Q: What does r2SCAN+rVV10 give for rhombohedral MgYInSiO6 (#146)?
A: The V/N is 10.1 A^3/atom.

Q: What does HISS give for rhombohedral Sc2InAl2N5 (#160)?
A: The calculated energy band gap is 2.53 eV.

Q: What does MACE-MPA-0 (machine-learned potential) give for LaPdGe2Si (I4mm) (-1% biaxial strain in the (100) plane)?
A: The lowest Γ-point phonon frequency excluding acoustic modes (imaginary reported as negative) is 86.31 1/cm.

Q: What does optB86b-vdW give for trigonal Hf2Nb2CN3 (#164)?
A: The formation enthalpy is -1.36 eV atom⁻¹.

Task: estimate the HLE16 result for Rb2VMnF6 (Fm-3m).
Answer: calculated energy band gap 1.82 eV

Q: What does r2SCAN-L give for In2GaBP4 (Pmm2)?
A: The calculated energy band gap is 0.69 eV.

Task: estimate the B3LYP result for monoclinic SrCaSn3O8 (#8).
Answer: V/N 14.8 A^3/atom

Q: What does r2SCAN give for orthorhombic Ti3CuB4 (#47)?
A: The formation enthalpy is -0.86 eV atom⁻¹.

Task: estimate the SevenNet-l3i5+D3(BJ) (machine-learned potential) result for Tl2Ga2Se3Te (R3m).
Answer: modulus of rigidity (Hill average) 9.04 GPa, isotropic Young's modulus in the Voigt–Reuss–Hill (VRH) scheme 24.30 GPa, elastic modulus C11 57.13 GPa, elastic modulus C12 27.73 GPa, elastic modulus C13 12.04 GPa and elastic modulus C33 32.05 GPa

Task: estimate the PBEsol result for monoclinic Fr2Rb3KH6 (#8).
Answer: V/N 27.3 A^3/atom

Task: estimate the BLYP result for monoclinic LaYO4 (#8).
Answer: V/N 14.9 A^3/atom

Task: estimate the MACE-MPA-0 (machine-learned potential) result for Sr2CaO2ClBr (I4mm).
Answer: lowest Γ-point phonon frequency excluding acoustic modes (imaginary reported as negative) 34.71 1/cm